First-principles data

orthorhombic GeMo2O8 [Pnnm] by DFT-HSE06 → calculated energy band gap 5.20 eV
cubic Pd6GaO8 [Fm-3m] by DFT-r2SCAN → volumetric mass density 6.70 g cm⁻³, decomposition energy ΔE_d (compound minus competing phases) 48 meV atom⁻¹, cohesive energy per atom 4.12 eV per atom, DOS at E_F 0.42 per eV per atom
orthorhombic Ac3GeS2 [Immm], (010)-oriented surface by DFT-r2SCAN → surface energy γ 0.63 J/m^2
monoclinic BiRuS [Pc], (100)-oriented surface by DFT-r2SCAN (remark: may be polar) → surface energy γ 0.80 J/m^2
Ni2SiAs [P21/c] by DFT-r2SCAN → heat of formation -0.34 eV per atom
triclinic Al3UMo4O20 [P-1] by r2SCAN+U → shear modulus 18 GPa, Young's modulus (Y) 46 GPa
orthorhombic Al3AsS3 [Pmn2_1] by HSE06 with spin-orbit coupling where it matters, at 300 K → valence-band DOS effective mass m_d* from HSE06 1.12 m0
trigonal PtGe2Te2I2Br2 [P-3m1] by DFT-HSE06 → calculated smallest direct gap 1.17 eV, calculated band gap in the presence of spin-orbit coupling 0.82 eV